Q: What does LDA give for a neutral Se vacancy (site 5 of 5) in In2Ga6Se5S3 in P3m1 (48-atom cell, from the pure elements) (remark: doubtful: it includes the strain energy of another functional's geometry)?
A: The formation enthalpy is 3.02 eV.

Q: What does PBEsol give for the point defect Ta(i)^0 in TaSi5Ge6 in P-4m2, tetragonal (24-atom cell, from the pure elements)?
A: The formation enthalpy is -0.58 eV.

Q: What does PBE give for the point defect H(i)^0 in cubic AlN in F-43m, cubic (54-atom cell, Al-rich) (remark: doubtful: it includes the strain energy of another functional's geometry)?
A: The formation enthalpy is 3.11 eV.

Q: What does PET-OMat-S (machine-learned potential) give for the point defect V(Sn)^0 in SnGe3 in R3m, rhombohedral (28-atom cell, Sn-rich)?
A: The formation enthalpy is 1.99 eV.

Task: estimate the PBEsol result for a neutral Cr vacancy in rutile CrO2 in P42/mnm (24-atom cell, Cr-rich).
Answer: formation enthalpy 6.38 eV

Q: What does PBE+D3(BJ) give for the point defect V(Al)^0 in Ga3AlN4 in P-43m, cubic (32-atom cell, from the pure elements) (remark: doubtful: it includes the strain energy of another functional's geometry)?
A: The formation enthalpy is 9.10 eV.

Task: estimate the PBEsol result for the point defect Lu(Al)^0 (12-fold site) in LuThAl6 in P-6m2, hexagonal (24-atom cell, from the pure elements).
Answer: formation enthalpy 1.05 eV

Task: estimate the PET-OMat-S (machine-learned potential) result for a neutral Nb-on-Ti antisite (next to 12 Co, 2 Nb and 2 Ti) in Ti2NbCo8Al in Pmm2 (24-atom cell, from the pure elements).
Answer: formation enthalpy 0.53 eV

Task: estimate the PET-MAD-S 1.6 (machine-learned potential) result for the point defect V(Ir)^0 in RuIr in P4/mmm, tetragonal (32-atom cell, Ru-rich).
Answer: formation enthalpy 2.50 eV

Q: What does PBE+D3(BJ) give for the point defect V(Cl)^0 (site 4 of 6) in Ru2Cl3Br3 in Pm, monoclinic (32-atom cell, from the pure elements)?
A: The formation enthalpy is 2.54 eV.

Q: What does r2SCAN give for the point defect N(i)^0 in phenacite-type Ge3N4 (42-atom cell, N-rich)?
A: The formation enthalpy is 4.74 eV.

Q: What does rev-vdW-DF2 give for a neutral Tl vacancy in Tl4CdOCl4 in I4/mmm (30-atom cell, from the pure elements)?
A: The formation enthalpy is 1.83 eV.

Q: What does PBE give for the point defect V(Mg)^0 (site 2 of 3) in CaMg4Hf in P-6m2, hexagonal (36-atom cell, from the pure elements)?
A: The formation enthalpy is 0.74 eV.

Task: estimate the MACE-MPA-0 (machine-learned potential) result for the point defect V(Mg)^0 in MgAl2 in Fd-3m, cubic (48-atom cell, Mg-rich).
Answer: formation enthalpy 1.02 eV

Task: estimate the LDA result for a neutral Se-on-W antisite in WMoSe2S2 in P-6m2 (24-atom cell, from the pure elements) (remark: doubtful: it includes the strain energy of another functional's geometry).
Answer: formation enthalpy 5.41 eV

Q: What does PW91 give for the point defect V(Mg)^0 in Li11Mg in P-6m2, hexagonal (48-atom cell, Li-rich) (remark: doubtful: it includes the strain energy of another functional's geometry)?
A: The formation enthalpy is 0.62 eV.

Task: estimate the PBE result for the point defect V(N)^0 (next to 1 Al and 3 In) in In3GaAl2N6 in P3m1, trigonal (36-atom cell, from the pure elements).
Answer: formation enthalpy 1.59 eV

Q: What does optB88-vdW give for the point defect V(Ge)^0 (4-fold site) in LaRhGe3 in Fmm2, orthorhombic (under +1.2% of biaxial strain in the (110) plane (on the ordered crystal's own axes), 25-atom cell, from the pure elements) (remark: doubtful: it includes the strain energy of another functional's geometry)?
A: The formation enthalpy is 1.34 eV.

Q: What does PBE give for the point defect Ge(Si)^0 in GeSiO4 in P21, monoclinic (24-atom cell, from the pure elements) (remark: doubtful: it includes the strain energy of another functional's geometry)?
A: The formation enthalpy is 3.65 eV.

Q: What does PET-MAD-S 1.6 (machine-learned potential) give for the point defect V(Na)^0 in NaCuAs in P63/mmc, hexagonal (24-atom cell, from the pure elements)?
A: The formation enthalpy is 2.36 eV.

Task: estimate the r2SCAN result for the point defect V(O)^0 in ZnCr2O4 in I41/amd, tetragonal (28-atom cell, from the pure elements).
Answer: formation enthalpy 5.27 eV

Task: estimate the PET-OMat-S+D3(BJ) (machine-learned potential) result for the point defect Al(i)^0 in Al3BN4 in Cmc21, orthorhombic (32-atom cell, from the pure elements).
Answer: formation enthalpy 5.62 eV

Q: What does PBE give for the point defect V(C)^0 (site 3 of 4) in Ti3Ta3C4N2 in P4mm, tetragonal (48-atom cell, from the pure elements)?
A: The formation enthalpy is 0.88 eV.

Task: estimate the PBEsol result for the point defect Pd(W)^0 in WPtPd in Imm2, orthorhombic (under -1.2% of biaxial strain in the (001) plane (on the ordered crystal's own axes), 27-atom cell, from the pure elements).
Answer: formation enthalpy 0.68 eV

Q: What does PET-OMat-S (machine-learned potential) give for a neutral Cd vacancy in spinel CdIn2O4 in Fd-3m (28-atom cell, from the pure elements)?
A: The formation enthalpy is 5.44 eV.

Q: What does PBEsol give for the point defect V(Mg)^0 (site 2 of 2) in Mg5ZnO6 in P31m, trigonal (36-atom cell, from the pure elements)?
A: The formation enthalpy is 8.58 eV.

Task: estimate the PET-OMAD-S (machine-learned potential) result for the point defect V(N)^0 (site 2 of 4) in Ta3Nb5N8 in Pm, monoclinic (32-atom cell, from the pure elements).
Answer: formation enthalpy 2.32 eV

Task: estimate the SevenNet-0+D3(BJ) (machine-learned potential) result for the point defect V(O)^0 (5-fold site) in YAlO3 in Imma, orthorhombic (40-atom cell, from the pure elements).
Answer: formation enthalpy 8.37 eV

Q: What does MACE-MPA-0 (machine-learned potential) give for the point defect O(i)^0 in Ge2InSbTe5 in P3m1, trigonal (36-atom cell, from the pure elements) (remark: doubtful: it includes the strain energy of another functional's geometry)?
A: The formation enthalpy is -1.01 eV.

Q: What does PET-MAD-S 1.6 (machine-learned potential) give for the point defect V(Al)^0 (next to 8 Al, 2 Nb and 2 Ta) in TaNbAl6 in C2/m, monoclinic (24-atom cell, from the pure elements)?
A: The formation enthalpy is 2.00 eV.

Task: estimate the PBEsol result for the point defect Ge(Te)^0 (3-fold site) in GeBi2Te4 in R-3m, rhombohedral (28-atom cell, from the pure elements) (remark: doubtful: it includes the strain energy of another functional's geometry).
Answer: formation enthalpy 1.70 eV

Task: estimate the PBEsol result for the point defect V(W)^0 in a sheet of WSeTe (36-atom cell, from the pure elements) (remark: doubtful).
Answer: formation enthalpy 4.43 eV